DFT results

Mg5Bi in #189 by PET-OMat-S (machine-learned potential) => volume 24.4 Å³/atom
Cs2RuO2Cl4(101) slab in #139, film 11.6 angstroms in thickness by r²SCAN => computed smallest direct gap 1.700 eV